DFT results

Task: estimate the HSE06 result for monoclinic C12H8FeN4S2 [C2/c].
Answer: calculated band gap of the monolayer 2.30 eV

Q: What does r2SCAN with HSE06 band edges give for Al on Zn's site in Zn3BeSe4 [P-43m] (in the growth that favours it most) (remark: further charges may be stable)?
A: The formation energy with the Fermi level at midgap is -0.05 eV.

Q: What does r2SCAN give for the (0001) surface of HoAgSn [P63mc] (ending in half a plane of Ho over Sn)?
A: The work function φ is 2.84 eV.

Q: What does RPA+ on r2SCAN's orbitals give for O migration by the interstitial mechanism in Si (diamond-cubic, charge 0) (remark: At the highest saddle the closed shell isn't the lowest electronic state; r2SCAN's gap at that k-point is only 0.43 eV in one structure, and the RPA is unsure at small gaps)?
A: The barrier to long-range migration in 3D is 2.60 eV.

Q: What does r2SCAN give for the (111) facet of cubic AlCr5Se8 [F-43m] (top layer Cr, then 4 Se, from the bulk band edges)?
A: The valence band maximum below the vacuum level is 6.40 eV.

Q: What does r2SCAN+U give for the (101) facet of tetragonal K2NiO2 [I4/mmm] (top layer K, then O, from the bulk band edges)?
A: The EA is 1.05 eV.

Task: estimate the r2SCAN with HSE06 band edges result for Mg on Ga's site in Ga2SiSe [I-42d] (in the growth that favours it most).
Answer: formation energy with the Fermi level at midgap 1.67 eV

Task: estimate the r2SCAN result for a disordered solid solution of Nb3Se2S2 [P63/m].
Answer: average niobium–selenium nearest-neighbour (NN) separation 2.66 Å and average niobium–sulfur nearest-neighbour (NN) separation 2.56 Å

Task: estimate the r2SCAN result for the (100) facet of tetragonal Ti2CrPt [P4/mmm] (top layer half a plane of Ti, then CrPt).
Answer: local magnetic moment of the topmost Ti atoms 0.82 μ_B

Q: What does r2SCAN+rVV10 give for the (100) facet of monoclinic Tl2Au2P2Se6 [C2/m] (top layer Se, then Tl)?
A: The surface energy per unit area is 0.30 J/m².

Q: What does HSE06 give for the (010) facet of triclinic C2H5KN3O3PS2 [P-1] (top layer H, then HO, from the bulk band edges)?
A: The valence band maximum below the vacuum level is 6.21 eV.

Task: estimate the HSE06 result for a disordered solid solution of GaP0.889Sb0.111 [F-43m].
Answer: bandgap Eg (VBM → CB at L) 2.19 eV

Q: What does HSE06 give for a V_O-Ti_Hf pair in tetragonal HfSiO4 [I41/amd] (remark: some electrons of Ti_Hf–v_O(-3) may be the host's own)?
A: The spin magnetic moment in the -3 charge state is 1 μ_B.

Task: estimate the HSE06 result for a Ta_Hf-Al_Hf pair in polar orthorhombic HfO2 [Pca21] (remark: the host may rearrange around Al_Hf(+1)).
Answer: pair binding energy ((Al_Hf–Ta_Hf)•• from Al_Hf• + Ta_Hf•, positive = bound) 0.15 eV

Q: What does r2SCAN with HSE06 band edges give for the Ba_i defect in orthorhombic BaGe2O5 [Cmce]?
A: The zero-phonon line energy E_ZPL for capture of a hole by the defect with charge +1 is 2.37 eV, the reorganization energy for hole capture by the q = +1 defect is 0.62 eV, the emission peak energy for radiative hole capture in charge state +1 is 1.76 eV and the photoluminescence linewidth at 300 K for recombination of a valence-band hole with the defect in charge state +1 is 0.59 eV.

Q: What does r2SCAN with HSE06 band edges give for Al vacancy in alpha-Al2O3 [R-3c] (remark: further charges may be stable)?
A: The number of singly occupied orbitals in the -1 charge state is 2, the number of singly occupied orbitals in the -2 charge state is 1 and the number of singly occupied orbitals in the -3 charge state is 0.00.